Calculated properties

HSE06 ΔSCF predicts that a C atom (bonded to 1 C at 1.65 Å and 3 Si at 1.92 to 1.93 Å; bonded to the added C; 6.3 Å into the 4H-SiC from the interface at the Si face (0001) of 4H-SiC) at C on Si's site (charge 0; 5.8 Å into the 4H-SiC from the interface at the Si face (0001) of 4H-SiC) in a stack of nitrided SiO2 on the polar faces of 4H-SiC (remark: atoms' shifts narrowly missed their lab check; one small model of the interface) has a change in the same atom's C 1s binding energy on introducing the defect of 0.69 eV.

r2SCAN ΔSCF on r2SCAN+rVV10 geometries gives a C atom (bonded to 2 H, C and Al; one of 3 alike) of intact adsorbed AlEt3 on TiN(111) with a complete O monolayer at the would-be N positions and 1/3 ML of H bound to O (surface coverage 1.08 nm⁻²) (remark: not checked against measurements; an idealized termination; the hole is probably overscreened in this small cell) a core-level C 1s binding-energy shift (relative to C bonded to 2 H, C and Al in gaseous AlEt3, after adding the adsorbate-free surface's work function) of -2.26 eV and a final-state (screening) part of the C 1s shift (relative to C bonded to 2 H, C and Al in gaseous AlEt3, after adding the adsorbate-free surface's work function) of -1.38 eV.

r2SCAN ΔSCF on r2SCAN+rVV10 geometries predicts that a C atom (bonded to H, 2 C and Pt) of intact adsorbed Pt(MeCp)Me3 on bare Si(100) slab with p(2×2) dimer buckling (surface coverage 0.85 nm⁻²) (remark: not checked against measurements; partly dissociated, with a bond stretched by over 18%; at best metastable, as a reacted form is lower; less sure, as electrons probably drifted into a level that the hole pulls down) has a core-level C 1s binding-energy shift (relative to C bonded to H, 2 C and Pt in gaseous Pt(MeCp)Me3, 1.41, 1.43 and 2.33 Å from its heavy neighbours) of -0.84 eV and a final-state (screening) part of the C 1s shift (relative to C bonded to H, 2 C and Pt in gaseous Pt(MeCp)Me3, 1.41, 1.43 and 2.33 Å from its heavy neighbours) of -1.70 eV.

PBEsol ΔSCF on r2SCAN+rVV10 geometries gives a C atom (in C5H4; bonded to H and 2 C, and to Mo of the surface; one of 2 alike) of the adsorbed product of the step C5H5* → C5H4* + H* (earlier: Cp is adsorbed alone) on clean Mo(110) surface (surface coverage 0.89 nm⁻²) (remark: not checked against measurements; the product may have lower forms) a core-level C 1s binding-energy shift (relative to C bonded to H and 2 C in gaseous CpH, 1.35 and 1.46 Å from its heavy neighbours, after adding the adsorbate-free surface's work function) of -0.95 eV.

PBEsol ΔSCF on r2SCAN+rVV10 geometries predicts that a C atom (in C6H14NSi; bonded to 2 H, N and C; one of 2 alike) of the adsorbed product of the step O-H* + SiMe3(NC4H8) → O-SiMe2(NC4H8)* + CH4 on amorphous SiO2 with 4.1 OH per nm² (coverage 0.69 per nm²) (remark: not checked against measurements; one small patch, and a learned potential made the glass; the surface is metastable, as it has a lower form; the product may have lower forms) has a core-level C 1s binding-energy shift (relative to C bonded to 2 H, N and C in gaseous SiMe3(NC4H8)) of -0.06 eV.

PBEsol ΔSCF on r2SCAN+rVV10 geometries gives a C atom (bonded to O and Co; one of 6 alike) of intact adsorbed dicobalt hexacarbonyl tert-butylacetylene on Ir(111) with a quarter monolayer of O adsorbed at fcc hollows in a (2×2) pattern (surface coverage 0.98 nm⁻²) (remark: not checked against measurements; at best metastable, as a reacted form is lower) a core-level C 1s binding-energy shift (relative to C bonded to O and Co in gaseous CCTBA, after adding the adsorbate-free surface's work function) of -1.14 eV.

PBEsol ΔSCF on r2SCAN+rVV10 geometries predicts that a C atom (in C7H9Ru; bonded to 3 C and Ru) of the adsorbed product of the step O-H* + Ru(EtCp)(dmpd) → O-Ru(EtCp)* + Hdmpd (dmpd = 2,4-dimethylpentadienyl) on hydroxylated monoclinic HfO2(-111), with 2.3 terminal OH and 2.3 bridging OH per nm² (coverage 0.76 per nm²) (remark: not checked against measurements; the product may have lower forms) has a core-level C 1s binding-energy shift (relative to C bonded to 3 C and Ru in gaseous Ru(EtCp)(dmpd), 1.42, 1.43, 1.50 and 2.23 Å from its heavy neighbours) of -0.03 eV.

r2SCAN ΔSCF on r2SCAN+rVV10 geometries gives a C atom (in CH3; bonded to 3 H, and to Al of the surface) of reacted AlHMe2 (split into CH3Al (on O), H (on Al) and CH3 (on Al)) on clean α-Al₂O₃(0001) slab (surface coverage 0.73 nm⁻²) (remark: not checked against measurements; other products may be lower) a core-level C 1s binding-energy shift (relative to C bonded to 3 H and Al in gaseous AlHMe2) of -2.01 eV, an initial-state part of the C 1s shift (relative to C bonded to 3 H and Al in gaseous AlHMe2) of -1.11 eV and a final-state (screening) part of the C 1s shift (relative to C bonded to 3 H and Al in gaseous AlHMe2) of -0.90 eV.

RPBE ΔSCF on r2SCAN+rVV10 geometries predicts that a C atom (in C8H20N2Si; bonded to N and 3 C; C-N 1.51 Å, C-C 1.52 to 1.53 Å) of reacted SiH2(NHtBu)2 (split into C8H21N2Si (on Ru) and H (on Ru)) on clean Ru(0001) surface (surface coverage 0.63 nm⁻²) (remark: not checked against measurements; other products may be lower) has a core-level C 1s binding-energy shift (relative to C bonded to N and 3 C in gaseous SiH2(NHtBu)2, after adding the adsorbate-free surface's work function) of -0.46 eV.

PBEsol ΔSCF on r2SCAN+rVV10 geometries predicts that a C atom (bonded to 3 C) of intact adsorbed Pt(MeCp)Me3 on bare, unpassivated NiSi(010) (space group No. 62, Pnma setting, b shortest) (surface coverage 0.89 nm⁻²) (remark: not checked against measurements; the thin slab distorts; the surface is metastable, as it has a lower form; partly dissociated, with a bond stretched by over 18%; at best metastable, as a reacted form is lower) has a core-level C 1s binding-energy shift (relative to C bonded to 3 C and Pt in gaseous Pt(MeCp)Me3, after adding the adsorbate-free surface's work function) of -1.45 eV.

PBEsol ΔSCF on r2SCAN+rVV10 geometries gives a C atom (in C5HF6O2, which has no bond to the surface; bonded to O and 2 C; one of 2 alike) of reacted hexafluoroacetylacetone (enol) (split into C5HF6O2 (with no bond to the surface) and H (on N)) on AlN(0001) with its top Al layer fully capped by NH₂ and NH₃ in a 3:1 ratio (surface coverage 1.00 nm⁻²) (remark: not checked against measurements; the slab has an unscreened polarization field; other products may be lower) a chemical shift in C 1s binding energy against C bonded to O and 2 C in gaseous 1,1,1,5,5,5-hexafluoro-2,4-pentanedione (bonds of 1.23, 1.43 and 1.54 Å to heavy atoms) of -3.51 eV.

r2SCAN ΔSCF on r2SCAN+rVV10 geometries gives a C atom (bonded to 3 H and Si; one of 3 alike) of intact adsorbed SiMe3(NMe2) on bare (001) surface of C54-TiSi₂ (surface coverage 0.64 nm⁻²) (remark: not checked against measurements; the thin slab distorts; the surface is metastable, as it has a lower form; a bond of the surface opens; the hole is probably overscreened in this small cell; a charge-transfer final state, so the main line may lie higher) a C 1s core-level shift vs. C bound to 3 H and Si in gas-phase DMATMS after adding the work function of the adsorbate-free surface of -0.27 eV and a final-state component of the C 1s CLS vs C bonded to 3 H and Si in Me3SiNMe2(g), with the adsorbate-free surface work function Φ added of -1.19 eV.

r2SCAN ΔSCF on r2SCAN+rVV10 geometries gives a C atom (bonded to 3 H and C) of intact adsorbed acetic acid on bare, unpassivated (110) GaAs (surface coverage 0.74 nm⁻²) (remark: not checked against measurements) a C 1s binding energy shift relative to C bonded to 3 H and C in gas-phase AcOH of -0.71 eV, an initial-state contribution to the C 1s core-level shift relative to C bonded to 3 H and C in gas-phase AcOH of 1.01 eV and a relaxation contribution to the C 1s chemical shift, referenced to carbon bonded to 3 H and one C in the free AcOH molecule of -1.72 eV.

r2SCAN ΔSCF on r2SCAN+rVV10 geometries gives a C atom (in C5H9N2, which has no bond to the surface; bonded to H and 2 N) of reacted 1,3-dimethylimidazol-2-ylidene (turned into C5H9N2 (with H from the slab, with no bond to the surface)) on Si0.5Ge0.5(100)-(2×1), with one H on each dimer atom (coverage 0.82 per nm²) (remark: not checked against measurements; one random arrangement of the alloy; other products may be lower; a charge-transfer final state, so the main line may lie higher) a core-level C 1s binding-energy shift (relative to C bonded to 2 N in gaseous IMe) of 1.12 eV and a final-state (screening) part of the C 1s shift (relative to C bonded to 2 N in gaseous IMe) of -2.19 eV.

PBEsol ΔSCF on r2SCAN+rVV10 geometries gives a C atom (bonded to H and 2 C; one of 5 alike) of intact adsorbed aniline on clean amorphous InGaZnO₄ (surface coverage 0.86 nm⁻²) (remark: not checked against measurements; one small patch, and a learned potential made the glass) a core-level C 1s binding-energy shift (relative to C bonded to H and 2 C in gaseous aniline, 1.39 and 1.40 Å from its heavy neighbours) of 0.84 eV.

HSE06 ΔSCF on r2SCAN+rVV10 geometries gives a C atom (bonded to 3 H and Ga; one of 3 alike) of intact adsorbed GaMe3 on β-Si₃N₄(0001) (6.0 NH₂/nm², 6.0 NH/nm²) (surface coverage 0.67 nm⁻²) (remark: not checked against measurements) a C 1s core-level shift relative to C bonded to 3 H and Ga in gas-phase GaMe3 of -2.40 eV.

PBEsol ΔSCF on r2SCAN+rVV10 geometries gives a C atom (bonded to 3 H and N) of intact adsorbed HNEtMe on bare, unpassivated (110) NiAl (surface coverage 1.08 nm⁻²) (remark: not checked against measurements; the hole is probably overscreened in this small cell) a core-level C 1s binding-energy shift (relative to C bonded to 3 H and N in gaseous HNEtMe, after adding the adsorbate-free surface's work function) of -0.55 eV.

r2SCAN ΔSCF on r2SCAN+rVV10 geometries gives a C atom (bonded to 3 H and C) of intact adsorbed EtSH on bare InP(110) (coverage 0.68 per nm²) (remark: not checked against measurements) a C 1s CLS (reference: C bonded to 3 H and C in gas-phase C2H5SH) of -0.62 eV, an initial-state part of the C 1s shift (relative to C bonded to 3 H and C in gaseous EtSH) of 0.75 eV and a final-state (screening) part of the C 1s shift (relative to C bonded to 3 H and C in gaseous EtSH) of -1.37 eV.

PBEsol ΔSCF on r2SCAN+rVV10 geometries gives a C atom (in C6H5S; bonded to H and 2 C, and to Co of the surface; C-C 1.43 to 1.44 Å, C-surface Co 2.04 Å; one of 2 alike) of reacted PhSH (split into C6H5S (on Co) and H (on Co)) on clean Co(0001) surface (surface coverage 1.19 nm⁻²) (remark: not checked against measurements; other products may be lower) a core-level C 1s binding-energy shift (relative to C bonded to H and 2 C in gaseous PhSH, 1.39 and 1.39 Å from its heavy neighbours, after adding the adsorbate-free surface's work function) of -0.94 eV.